compound; case; method; remark; principal ⁵⁹Co hyperfine value (smallest in size) [MHz]; principal ⁵⁹Co hyperfine value (middle in size) [MHz]; principal ⁵⁹Co hyperfine value (largest in size) [MHz]; core-polarization part of the isotropic ⁵⁹Co hyperfine coupling [MHz]
anatase (TiO2); Ti-site Co (Co_Ti), charge +1, spin 1, about Cs symmetry, nucleus: Co with 6 O at 1.77 to 1.94 Å, part of the defect and with the most spin; HSE06; "transition-metal guests' couplings missed their lab check; a lower, rearranged state exists; the orbital term is left out, and may be large"; 15.1; -18.0; -250; -121